First-principles data

With r2SCAN meta-GGA, we obtain for the 237Np Mössbauer spectrum of Li3Mn2NpSe6 in C2/m a chemical isomer shift of neptunium with respect to NpAl2 of -1 mm/s.

With r2SCAN meta-GGA, we obtain for the Mössbauer hyperfine parameters of 237Np in ZnNpF6·3H2O in C2/c a chemical isomer shift of neptunium with respect to NpAl2 of -5 mm/s.

Calculations on the 237Np Mössbauer spectrum of NpHAt2 in R3m with r²SCAN+rVV10 yield a chemical isomer shift of neptunium with respect to NpAl2 of 29 mm/s.

Calculations on the Mössbauer hyperfine parameters of 237Np in Cs2NpBr2Cl4 in I4/mmm with r2SCAN meta-GGA yield a chemical isomer shift of neptunium with respect to NpAl2 of -5 mm/s.

With r2SCAN meta-GGA, we obtain for the Mössbauer hyperfine parameters of 237Np in NaNp2Cl8 in C2/m a chemical isomer shift of neptunium with respect to NpAl2 of 13 mm/s.

Calculations on the Mössbauer hyperfine parameters of 237Np in Pb2NpS4 in Pbam with r²SCAN+rVV10 yield a chemical isomer shift of neptunium with respect to NpAl2 of -3 mm/s.

With r2SCAN meta-GGA, we obtain for the Mössbauer hyperfine parameters of 237Np in LiIn2NpCl6 in C2/m a chemical isomer shift of neptunium with respect to NpAl2 of 29 mm/s.

With r²SCAN+rVV10, we obtain for the 237Np Mössbauer spectrum of K3Np2ZrS6 in C2/m a chemical isomer shift of neptunium with respect to NpAl2 of 21 mm/s.

With r²SCAN+rVV10, we obtain for the Mössbauer hyperfine parameters of 237Np in YNpCl6 in C2 a chemical isomer shift of neptunium with respect to NpAl2 of 29 mm/s.

Calculations on the Mössbauer hyperfine parameters of 237Np in Rb4LaNp3Se8 in R-3m with r²SCAN+rVV10 yield a chemical isomer shift of neptunium with respect to NpAl2 of 25 mm/s.

With r2SCAN meta-GGA, we obtain for the Mössbauer hyperfine parameters of 237Np in AcAlNpO6 in P312 a chemical isomer shift of neptunium with respect to NpAl2 of -62 mm/s.

With r²SCAN+rVV10, we obtain for the Mössbauer hyperfine parameters of 237Np in NpH3CPO5 in P-1 a chemical isomer shift of neptunium with respect to NpAl2 of -45 mm/s.

Calculations on the Mössbauer hyperfine parameters of 237Np in Na2PaNpTe4 in P2/m with r²SCAN+rVV10 yield a chemical isomer shift of neptunium with respect to NpAl2 of 24 mm/s.

With r²SCAN+rVV10, we obtain for the Mössbauer hyperfine parameters of 237Np in Fr2Pd3NpS6 in Fmmm a chemical isomer shift of neptunium with respect to NpAl2 of -5 mm/s.

With r2SCAN meta-GGA, we obtain for the Mössbauer hyperfine parameters of 237Np in KNpTaO6 in Imma a chemical isomer shift of neptunium with respect to NpAl2 of -63 mm/s.

With r2SCAN meta-GGA, we obtain for the Mössbauer hyperfine parameters of 237Np in Rb5Np2Cl12 in P-1 a chemical isomer shift of neptunium with respect to NpAl2 of 15 mm/s.